DFT results

| Crystal | Symmetry | Theory | Bulk modulus K [GPa] |
|---|---|---|---|
| Co₃Ni₂Si₁₀ | #139 | DFT (PBEsol) | 187 |
| TiMnSb | #129 | GAM | 90 |
| AgCu₂Al₄ | #107 | EAM (force field) | 107 |
| LaMn₆Sn₄Ge₂ | #191 | DFT (PBEsol) | 130 |
| YTi₃O₆ | #146 | DFT (PBEsol) | 199 |
| Sc₄SiGeO₁₀ | #119 | DFT (PBEsol) | 166 |
| YZn₂Ge₂ | #63 | PET-MAD-S 1.6 (machine-learned potential) | 75 |
| CaNi₂In₂ | #139 | SevenNet-l3i5 (machine-learned potential) | 78 |
| Ti₅Mn₄Fe | #123 | PET-OMat-S (machine-learned potential) | 159 |
| Mo₅Ir₄Rh | #123 | DFT (PBEsol) | 331 |
| Hf₃Co₂Ga₄ | #174 | HSE06 hybrid DFT | 151 |
| RhCo | P4mm | DFT (PBEsol) | 243 |